Formula & System & Method & Work function Φ [eV] \\
\hline
Bi2S2Se & I-for-Se substitution in a sheet, 1 in 7 & r²SCAN & 4.8 \\